Simulation summary

Task: estimate the hybrid DFT (HSE06) result for TaRh2Ga in I4/mmm (remark: without LO-TO splitting).
Answer: top zone-centre optical mode 233 cm⁻¹

Task: estimate the DFT (PBEsol) result for Mg5PdZn intermetallic in P4/mmm (remark: without LO-TO splitting).
Answer: top zone-centre optical mode 292 cm⁻¹

Q: What does DFT (PBEsol) give for In2AlNAs2 in P3m1 (with the lattice vectors of In2AlNSb2) (remark: without LO-TO splitting)?
A: The top zone-centre optical mode is 589 cm⁻¹.

Task: estimate the DFT (PBEsol) result for Ta2AuZn in Cmm2 (remark: without LO-TO splitting).
Answer: top zone-centre optical mode 193 cm⁻¹

Q: What does MACE-MPA-0 (machine-learned potential) give for Ba3GeO in Imma (remark: without LO-TO splitting)?
A: The top zone-centre optical mode is 268 cm⁻¹.

Task: estimate the DFT (PBEsol) result for CsNa2Bi intermetallic in Pmmn (uniaxially strained by -1.5% along [010], zero transverse strain) (remark: without LO-TO splitting).
Answer: top zone-centre optical mode 180 cm⁻¹

Q: What does PET-OMAD-S (machine-learned potential) give for Sc3Cu2Zn3 intermetallic in P-62m (remark: without LO-TO splitting)?
A: The top zone-centre optical mode is 238 cm⁻¹.

Q: What does DFT (r2SCAN) give for Pb2CdS3 (lead cadmium sulfide) in Immm (remark: without LO-TO splitting)?
A: The top zone-centre optical mode is 235 cm⁻¹.